Crystal; Case; Method; Remark; Total electron-impact ionization cross section at 70 eV [Å²]; Total electron-impact ionization cross section at 100 eV [Å²]; Total electron-impact ionization cross section at 200 eV [Å²]; Total electron-impact ionization cross section at 500 eV [Å²]; Total electron-impact ionization cross section at 1000 eV [Å²]
gaseous LaCl2(SMe); name: dichloro(methanethiolato)lanthanum; binary-encounter-Bethe (BEB) theory on Hartree-Fock orbitals with an ωB97M-V threshold; "not checked against measurements; Hartree-Fock's electronic state may differ from DFT's"; 17.8; 16.9; 13.0; 7.38; 4.42
gaseous CHClBrI; name: bromochloroiodomethane; binary-encounter-Bethe (BEB) theory on Hartree-Fock orbitals with an ωB97M-V threshold; not checked against measurements; 14.0; 13.1; 9.87; 5.55; 3.31
gaseous TiCl3(StBu); name: (tert-butanethiolato)trichlorotitanium; binary-encounter-Bethe (BEB) theory on Hartree-Fock orbitals with an ωB97M-V threshold; "not checked against measurements; Hartree-Fock's electronic state may differ from DFT's"; 25.1; 24.4; 19.2; 11.2; 6.75
gaseous SiH3(NMe2); name: (dimethylamino)silane; binary-encounter-Bethe (BEB) theory on Hartree-Fock orbitals with an ωB97M-V threshold; not checked against measurements; 11.9; 11.5; 8.99; 5.20; 3.13
gaseous TiCpCl2; name: dichloro(cyclopentadienyl)titanium; binary-encounter-Bethe (BEB) theory on Hartree-Fock orbitals with an ωB97M-V threshold; "not checked against measurements; Hartree-Fock's electronic state may differ from DFT's"; 19.7; 19.1; 15.1; 8.88; 5.38
gaseous AlMe2(acac); name: (acetylacetonato)dimethylaluminium; binary-encounter-Bethe (BEB) theory on Hartree-Fock orbitals with an ωB97M-V threshold; not checked against measurements; 21.9; 21.6; 17.3; 10.3; 6.25
gaseous MoClBr2; name: dibromochloromolybdenum; binary-encounter-Bethe (BEB) theory on Hartree-Fock orbitals with an ωB97M-V threshold; "not checked against measurements; Hartree-Fock's electronic state may differ from DFT's"; 14.6; 14.0; 10.8; 6.22; 3.74
gaseous TiBr2; name: titanium dibromide; binary-encounter-Bethe (BEB) theory on Hartree-Fock orbitals with an ωB97M-V threshold; "not checked against measurements; Hartree-Fock's electronic state may differ from DFT's"; 11.6; 10.9; 8.29; 4.75; 2.85
gaseous PFCl; name: chlorofluorophosphorus; binary-encounter-Bethe (BEB) theory on Hartree-Fock orbitals with an ωB97M-V threshold; not checked against measurements; 6.91; 6.78; 5.46; 3.25; 1.98
gaseous SiCpCl2; name: dichloro(cyclopentadienyl)silicon; binary-encounter-Bethe (BEB) theory on Hartree-Fock orbitals with an ωB97M-V threshold; not checked against measurements; 19.5; 18.8; 14.6; 8.46; 5.09
gaseous FeMe2; name: dimethyliron; binary-encounter-Bethe (BEB) theory on Hartree-Fock orbitals with an ωB97M-V threshold; "not checked against measurements; Hartree-Fock's electronic state may differ from DFT's"; 9.70; 9.45; 7.64; 4.64; 2.87
gaseous SiH3(NHMe); name: (methylamino)silane; binary-encounter-Bethe (BEB) theory on Hartree-Fock orbitals with an ωB97M-V threshold; not checked against measurements; 9.40; 9.04; 7.03; 4.05; 2.44
gaseous In(O2CH); name: (formato)indium; binary-encounter-Bethe (BEB) theory on Hartree-Fock orbitals with an ωB97M-V threshold; not checked against measurements; 8.22; 8.35; 7.18; 4.56; 2.86
gaseous Ir(O)H; name: hydridooxoiridium; binary-encounter-Bethe (BEB) theory on Hartree-Fock orbitals with an ωB97M-V threshold; "not checked against measurements; Hartree-Fock's electronic state may differ from DFT's"; 7.32; 7.26; 6.01; 3.67; 2.26
gaseous Al(OH)2; name: dihydroxoaluminium; binary-encounter-Bethe (BEB) theory on Hartree-Fock orbitals with an ωB97M-V threshold; not checked against measurements; 6.29; 6.22; 5.10; 3.08; 1.89
gaseous Cr(CO)6; name: hexacarbonylchromium; binary-encounter-Bethe (BEB) theory on Hartree-Fock orbitals with an ωB97M-V threshold; "not checked against measurements; its ionization threshold is unsure; Hartree-Fock's electronic state may differ from DFT's"; 17.9; 18.6; 16.4; 10.5; 6.57